{"formula": "platinum dialuminide", "sg": "Fm-3m", "case": "zinc substitutional on aluminum, Δμ_i ≤ 0 and vacancy E_f ≥ 0 as the only bounds on the rich limits, no limits from other compounds", "xc": "PBEsol on r2SCAN geometries", "remark": "not checked against measurements", "solution energy of Zn under Pt-rich conditions, relative to bulk Zn [eV]": -0.47, "solution energy of Zn under Al-rich conditions, relative to bulk Zn [eV]": 0.83}
{"formula": "RuSi", "sg": "Pm-3m", "case": "Hf on Ru's site", "xc": "DFT (r2SCAN)", "remark": "not checked against measurements; may not be converged with the cell's size", "solution energy of Hf relative to bulk Hf and bulk Ru [eV]": 2.63}
{"formula": "nickel interstitial in amorphous Al₃O₃N", "case": "q = -1 e, Fermi level in mid-gap, arithmetic mean over the global-minimum sites of the cells", "xc": "r2SCAN+rVV10 on r2SCAN geometries", "remark": "not checked against measurements; a learned potential made the glass", "E_sol vs. bulk Ni [eV]": 3.75, "solution energy relative to an isolated Ni atom [eV]": -1.09}
{"formula": "purple plague", "sg": "Fm-3m", "case": "yttrium substitutional on aluminum", "xc": "optB86b-vdW on r2SCAN geometries", "remark": "not checked against measurements; may not be converged with the cell's size", "solution energy of Y relative to bulk Y and bulk Al [eV]": 0.43}
{"formula": "zirconium disilicide", "sg": "Cmcm", "case": "interstitial manganese atom", "xc": "RPBE on r2SCAN geometries", "remark": "not checked against measurements", "E_sol(Mn) vs. bulk Mn [eV]": -0.49}
{"formula": "platinum interstitial in amorphous HfO₂", "case": "q = +1 e, Fermi level in mid-gap, arithmetic mean over the global-minimum sites of the cells", "xc": "DD-PBE0 on r2SCAN geometries", "remark": "not checked against measurements; a learned potential made the glass; the glass settled further in some cells", "solution energy relative to an isolated Pt atom [eV]": -2.27}
{"formula": "titanium disilicide", "sg": "Fddd", "case": "one I atom captured by the Si monovacancy, I coordination: 5 Ti + 9 Si, incl. E_f of the Si vacancy, μ_I from I2(g), μ_Si from elemental Si", "xc": "RPBE on rescaled r2SCAN geometries", "remark": "not checked against measurements", "solution energy without ZPE correction [eV]": 2.90, "solution energy with zero-point vibrational energy (ZPVE) evaluated at the r2SCAN level [eV]": 2.93}
{"formula": "ScAl", "sg": "Pm-3m", "case": "Y on Al's site, rich limits set by the pure elements or spontaneous vacancies, ignoring other compounds", "xc": "RPBE on r2SCAN geometries", "remark": "not checked against measurements", "solution energy of Y under Sc-rich conditions, relative to bulk Y [eV]": 0.70, "solution energy of Y under Al-rich conditions, relative to bulk Y [eV]": 1.56}
{"formula": "AlOs", "sg": "Pm-3m", "case": "iron substitutional on aluminum", "xc": "DFT (r2SCAN)", "remark": "not checked against measurements", "solution energy of Fe relative to bulk Fe and bulk Al [eV]": 0.90}
{"formula": "Ni2Al3", "sg": "P-3m1", "case": "K on Al's site, the lowest of the inequivalent sites, rich limits set by the pure elements or spontaneous vacancies, ignoring other compounds", "xc": "optB86b-vdW on r2SCAN geometries", "remark": "not checked against measurements", "solution energy of K under Ni-rich conditions, relative to bulk K [eV]": 3.89, "solution energy of K under Al-rich conditions, relative to bulk K [eV]": 4.92}
{"formula": "HfN", "sg": "Fm-3m", "case": "V on Hf's site, rich limits set by the pure elements or spontaneous vacancies, ignoring other compounds", "xc": "PBEsol on r2SCAN geometries", "remark": "not checked against measurements", "solution energy of V under Hf-rich conditions, relative to bulk V [eV]": 1.43, "solution energy of V under N-rich conditions, relative to bulk V [eV]": -0.46}
{"formula": "vanadium disilicide", "sg": "P6₂22", "case": "interstitial phosphorus atom, energetically preferred site, P with 4 Si and 4 V neighbors, PH₃ as the P source, H₂ released", "xc": "DFT (r2SCAN)", "remark": "not checked against measurements", "solution energy without ZPE correction [eV]": 4.05, "dissolution energy including zero-point vibrational energy [eV]": 3.89}
{"formula": "tantalum carbide", "sg": "Fm-3m", "case": "interstitial iridium atom", "xc": "PBEsol on r2SCAN geometries", "remark": "not checked against measurements; it pushes an atom of C off its site", "E_sol(Ir) vs. bulk Ir [eV]": 9.22}
{"formula": "niobium diboride", "sg": "P6/mmm", "case": "antimony substitutional on boron", "xc": "RPBE on r2SCAN geometries", "remark": "not checked against measurements", "solution energy of Sb relative to bulk Sb and bulk B [eV]": 9.37}
{"formula": "hafnium carbide", "sg": "Fm-3m", "case": "nickel substitutional on carbon", "xc": "RPBE on r2SCAN geometries", "remark": "not checked against measurements", "Ni impurity formation energy, referenced to bulk Ni and diamond [eV]": 3.28}
{"formula": "dimolybdenum carbide", "sg": "Pbcn", "case": "silicon substitutional on molybdenum", "xc": "DFT (r2SCAN)", "remark": "not checked against measurements", "solution energy of Si relative to bulk Si and bulk Mo [eV]": 1.98}